{"formula": "ZnTe", "sg": "P-3m1", "xc": "HSE06+D3(BJ)", "calculated Eg^dir [eV]": 1.746, "experiment": "ZnTe (F-43m): band gap 2.26 eV (298 K)"}
{"formula": "wurtzite ZnO", "sg": "P63mc", "case": "strained +3% in shear between [0001] and [11-20]", "xc": "HSE", "calculated Eg^dir [eV]": 2.478, "experiment": "unstrained ZnO (P63mc): band gap 3.37 eV (300 K)"}
{"formula": "Cs3Li3P2", "sg": "R-3m", "case": "cell parameters taken from Cs3Li3As2", "xc": "r²SCAN", "calculated Eg^dir [eV]": 1.933}
{"formula": "Rb2HfBr4I2", "sg": "C2/m", "case": "-2.4% uniaxial strain along [010]", "xc": "HSE", "calculated Eg^dir [eV]": 3.876}
{"formula": "AuLiIn2O4", "sg": "P-6m2", "case": "external pressure of 4 GPa", "xc": "r²SCAN", "calculated Eg^dir [eV]": 1.419}
{"formula": "CaCN2", "sg": "P63/mmc", "xc": "HSE", "calculated Eg^dir [eV]": 4.806}
{"formula": "InAl3P3As", "sg": "Pmm2", "case": "+1.5% isotropic strain within the (001) plane", "xc": "TM", "calculated Eg^dir [eV]": 1.506}
{"formula": "RbLiSnCl6", "sg": "P312", "case": "+1.6% isotropic strain within the (0001) plane", "xc": "HSE", "calculated Eg^dir [eV]": 4.493, "strain energy per atom [meV atom⁻¹]": 1.293, "mean in-plane stress σ∥ (positive = tensile) [GPa]": 0.415}
{"formula": "Rb3Br2Cl", "sg": "Cmcm", "case": "cell parameters taken from Cs3Br2Cl", "xc": "DD-r2SCANH", "calculated Eg^dir [eV]": 7.475}
{"formula": "orthorhombic LaGaO3", "xc": "HSE", "calculated Eg^dir [eV]": 5.561, "experiment": "band gap 4.4 eV (orthorhombic perovskite)"}
{"formula": "CdAt2", "sg": "R-3m", "case": "external pressure of 1 GPa", "xc": "HSE06+D3", "calculated Eg^dir [eV]": 2.325}
{"formula": "Cs3Rb2AuSb2", "sg": "R-3m", "xc": "evGW@r2SCAN", "calculated Eg^dir [eV]": 2.554}
{"formula": "Zn2STe", "sg": "P3m1", "xc": "WC", "calculated Eg^dir [eV]": 0.187}
{"formula": "BaSrAl4S4Se4", "sg": "C222", "case": "at 4 GPa", "xc": "GGA-PBEsol", "calculated Eg^dir [eV]": 3.198}
{"formula": "NaInS2", "sg": "R-3m", "xc": "WC", "calculated Eg^dir [eV]": 2.003}
{"formula": "Sc3GaAl2N6", "sg": "P3m1", "case": "cell parameters taken from In3GaAl2N6", "xc": "HSE", "calculated Eg^dir [eV]": 3.998}